First-principles data

formula	symmetry	theory	result
tetragonal ScNi4Si2	P42/mnm	r²SCAN	width of the hyperbolic frequency range 0.00 eV; mean interband ε″ (800–2500 nm) 43
orthorhombic Y2Ir3Ga9	Cmcm	r²SCAN	density of states at the Fermi energy including spin-orbit interaction 0.25 per eV per atom
tetragonal Ca2Pt4Zn3Al	P-4m2	r²SCAN	volume per atom 18.4 Å3/atom
CeW2Si2C	P4/mmm	r²SCAN	magnitude of the Ce spin magnetic moment with spin-orbit coupling 0.70 μ_B
elpasolite Rb2KScF6	Fm-3m	r²SCAN	number of electrons in occupied 2p states per F atom 5.7; centre of gravity of the occupied F 2p states with respect to the top of the valence band -0.79 eV
monoclinic Ag5MnTe6	C2/m	r2SCAN+rVV10	density of states at the Fermi energy including spin-orbit interaction 0.48 per eV per atom
monoclinic Cu2CdB2O6	P21/c	r²SCAN	electron DOS mass mde 15 mₑ; effective density of states at the conduction band edge at room temperature 1.5e+21 cm^-3; separation between the lowest conduction band and the next one of the same spin 0.00 eV; mh* 7.6 mₑ; valence band DOS mass 12 mₑ; hole effective density of states (Nv) at room temperature 1e+21 cm^-3
monoclinic CeCuNpS4	P21/m	r²SCAN	PDOS(EF) of cerium 5d orbitals per eV per atom of Ce 0.011; PDOS(EF) of cerium 4f orbitals per eV per atom of Ce 1.79; PDOS(EF) of copper 3d orbitals per eV per atom of Cu 0.032; PDOS(EF) of neptunium 6d orbitals per eV per atom of Np 0.011; PDOS(EF) of neptunium 5f orbitals per eV per atom of Np 0.13; PDOS(EF) of sulfur 3p orbitals per eV per atom of S 0.042
TmPaSe4	C2/m	r2SCAN+rVV10	closest Pa–Se contact distance 2.73 Å; closest Tm–Se contact distance 2.82 Å
LaAg2BiO2S2	P4mm	r²SCAN	Vzz at the Ag nucleus 3.50 ×10²¹ V/m²; (Vxx − Vyy)/Vzz at the Ag site 0.32; Vzz at the La nucleus 5.86 ×10²¹ V/m²; (Vxx − Vyy)/Vzz at the La site 0.00; magnitude of e²qQ/h at the La site 29.2 MHz; La NQR frequency ν_NQR (highest line) 6.25 MHz
monoclinic La4IrTeSe2	P2/m	r2SCAN+rVV10	volume per atom 29.7 Å3/atom
hexagonal ordered Ba0.5Sr0.5Ni2Ge	P-6m2	r²SCAN	C11 181 GPa; C12 72.6 GPa; C13 27.1 GPa; C33 117 GPa; C44 13.2 GPa